Calculated properties

| formula | space group | case | method | remark | substitution energy [eV] |
|---|---|---|---|---|---|
| Co3NiSi8 | Pm-3m | Al substituting for Si, 1 in 16 | GGA-PBEsol | doubtful: it includes the strain energy of another functional's geometry | 0.2 |
| CaF2-type NiSi2 | - | substitutional indium on the silicon site (In_Si), 1 in 16 | SevenNet-0 (machine-learned potential) | - | 0.6 |
| TiSiC2 | P6_3mc | substitutional niobium on the titanium site (Nb_Ti), 1 in 8 | GGA-PBEsol | - | 0.7 |
| SnGe5Si2 | P3m1 | substitutional gallium on the tin site (Ga_Sn), 1 in 4 | PET-OMat-S (machine-learned potential) | - | -0.2 |
| BiSbSe2Te | R3m | As substituting for Te, 1 in 7 | LDA | doubtful: it includes the strain energy of another functional's geometry | 0.8 |
| WP2 | C2/m | substitutional arsenic on the phosphorus site (As_P) (8-fold site), 1 in 24 | r²SCAN | - | 0.6 |
| YB6 | Pm-3m | La substituting for Y, 1 in 8 | PET-MAD-S 1.6 (machine-learned potential) | - | -1.0 |
| BaSrTi2O6 | R3m | substitutional vanadium on the titanium site (site 1 of 2), 1 in 8 | r²SCAN | doubtful | 2.3 |
| Zr4Co7Ge6 | Im-3m | Ti substituting for Zr, 1 in 8 | GGA-PBE | - | 0.5 |
| NbWS3Se | P3m1 | substitutional bromine on the sulfur site (Br_S) (site 2 of 3), 1 in 12 | optB88-vdW | doubtful: it includes the strain energy of another functional's geometry | 0.9 |
| WMoSeTe3 | P3m1 | substitutional bromine on the selenium site (Br_Se), 1 in 4 | PET-MAD-S 1.6 (machine-learned potential) | doubtful: it includes the strain energy of another functional's geometry | 0.7 |
| V6FeNi | Pm-3 | substitutional gallium on the iron site (Ga_Fe), 1 in 4 | SevenNet-0 (machine-learned potential) | - | 0.2 |